When the reaction CH3C(CH)OH* → CH3C(CH)O* + H* on Ir(111) is calculated with harmonic transition-state theory on RPBE//rev-vdW-DF2, the log10 of the forward rate constant in s⁻¹ (200 °C) is 12.8, the log10 of the forward rate constant in s⁻¹ (300 °C) is 13.0, the log10 of the forward rate constant in s⁻¹ (400 °C) is 13.1 and the log10 of the backward rate constant in s⁻¹ (300 °C, per site at unit coverages) is 5.5.

We ran r2SCAN meta-GGA on a Zn atom (bonded to 5 O; 3.22 Å from the defect) at an O vacancy (charge +2; the missing O was bonded to 1 In, 1 Ga and 1 Zn; nearest metals Ga at 2.2 Å, In at 2.3 Å, Zn at 2.3 Å, Zn at 2.7 Å and Zn at 3.2 Å) in amorphous InGaZnO4 (cooled at 3 K/ps) (remark: not checked against measurements; a learned potential made the glass; without the cell's charged background, about 0.2 eV higher per unit of positive charge; with the core hole its sign may differ) and found that its initial-state Zn 1s binding-energy shift (relative to its element's mean in the defect-free film) is -0.18 eV and its initial-state Zn 1s binding-energy shift (relative to the same atom without the defect) is -0.41 eV.

We ran transition-state theory on r2SCAN+rVV10 on one Ar atom in amorphous carbon hydrogenated to 36 at.% H (model composition C96H54) (remark: not checked against measurements; the glass is a bond-switching model; uncertain by an order of magnitude or more; a real film may be far more permeable) and found that its log10 of the permeability in mol/(m s Pa) (dilute gas, 25 °C, median over 5 cells) is -49.2, its log10 of the permeability in mol/(m s Pa) (dilute gas, 200 °C, median over 5 cells) is -36.2 and its log10 of the permeability in mol/(m s Pa) (dilute gas, 400 °C, median over 5 cells) is -29.5.

We ran HISS on a P-for-O substitution (P(O)) in alpha-aluminum oxide (space group R-3c, #167) (net magnetization 0 μB (q = +3), 1 μB (q = +2), metastable geometry for q = +2) (remark: it has rearranged away from the named sites; one charge is never the lowest (negative U); one vibration describes it poorly; such barriers missed their lab check, and real ones can be far lower) and found that its classical capture barrier from the configuration-coordinate curves (electron capture at charge +3) is 2.00 eV, its Marcus capture barrier (electron capture at charge +3) is 0.70 eV and its Marcus capture barrier (hole capture at charge +2) is 1.73 eV.

We ran transition-state theory on r2SCAN+rVV10 on the reaction [C5H9O2]* + Ru(tmm)(CO)3 → [C5H9O2]Ru(tmm)(CO)2* + CO (Ru(tmm)(CO)3 = tricarbonyl(trimethylenemethane)ruthenium) at a full inhibitor layer of pivalic acid (bound by tBuCOOH + OH* → C5H9O2* + H2O; 2.8 per nm²) on amorphous SiO2 surface bearing 4.1 OH groups per nm² (supercell area 1.45 nm², p_gas = 10 Pa) (remark: not checked against measurements; an unconfirmed saddle; one patch of a glass that a learned potential made; the slab has a lower form; with estimated vibrations) and found that its log10 of the net rate per site in s⁻¹, ignoring competing reactions (150 °C) is -20.5, its log10 of the net rate per site in s⁻¹, ignoring competing reactions (250 °C) is -16.9 and its log10 of the net rate per site in s⁻¹, ignoring competing reactions (350 °C) is -14.5.

When Ru single atom on defective free-standing 1H-WSe2 monolayer with a four-atom vacancy (1 W + 3 neighbouring Se) cut from the upper side is calculated with r2SCAN+rVV10 (remark: not checked against measurements; assumes that the spin changes freely; leaving the opening costs more), the barrier to pass through the sheet from where it lands (from above) is 1.05 eV and the barrier to pass through the sheet from where it lands (from below) is 1.05 eV.

When the reaction [C2H3O2]* + Hf(MeCp)2Me2 → Me* + [C2H3O2]Hf(MeCp)2Me* (Hf(MeCp)2Me2 = dimethylbis(methylcyclopentadienyl)hafnium) at a full inhibitor layer of acetic acid (bound by AcOH + OH* → C2H3O2* + H2O; 6.7 per nm²) on amorphous HfO2 surface bearing 6.7 OH groups per nm² (supercell area 1.19 nm², p_gas = 10 Pa) is calculated with transition-state theory on rev-vdW-DF2//r2SCAN+rVV10 (remark: not checked against measurements; from a constrained structure, not a true saddle; one patch of a glass that a learned potential made; with estimated vibrations), the Arrhenius activation energy of the reaction from the adsorbed state (250 °C) is 2.11 eV, the log10 of the rate constant of the reaction from the adsorbed state in s⁻¹ (250 °C) is -9.0 and the log10 of the forward rate per site in s⁻¹, ignoring the reverse reaction (250 °C) is -17.3.

We ran ωB97X-D3(BJ) on gaseous GeMeCl⁻ (doublet, anion of: chloro(methyl)germanium) and found that its zero-point energy is 0.983 eV, its lowest harmonic wavenumber is 155 cm-1 and its highest harmonic wavenumber is 3105 cm-1.

When the rhodium (211) surface with adsorbed SiH (1.07 nm² of surface per periodic cell) is calculated with rev-vdW-DF2, the work function (0.9 per nm²) is 5.14 eV, the mean Bader charge per adsorbate (0.9 per nm²) is 0.65 e, the work function (3.7 per nm²) is 5.10 eV, the mean Bader charge per adsorbate (3.7 per nm²) is 0.66 e, the work function (5.6 per nm²) is 5.04 eV and the mean Bader charge per adsorbate (5.6 per nm²) is 0.67 e.

When P at an interstitial site (P(i)) in beta-silicon carbide (defect charge of +5) is calculated with PBEsol (partly with r2SCAN force constants) + T-matrix (remark: not checked against measurements; the defect's scattering is probably a little low; a weak resonance can come from the cell's size), the resonant phonon-scattering frequency is 4.4 THz.

When SiGe (F-43m) with In replacing 3.12% of the Si atoms (7.3×10²⁰ cm⁻³) (ordered alloy, periodic dopants in charge state q = 0, undoped lattice parameters from r2SCAN, w/o SOC) is calculated with r2SCAN meta-GGA (remark: not checked against measurements), the dopant scattering potential for holes (rms matrix element times cell volume, between states 0.57 Å⁻¹ apart and 0.34 eV from the band edge) is 110 eV Å³.

We ran ωB97X-D3(BJ) on the gas-phase abstraction SiH(N(CH3)2)3 + OH → Si(N(CH3)2)3 + H2O and found that its reaction entropy at 298 K and 1 bar is 34.6 J/(mol K) and its zero-point contribution to the reaction enthalpy is 8.0 kJ/mol.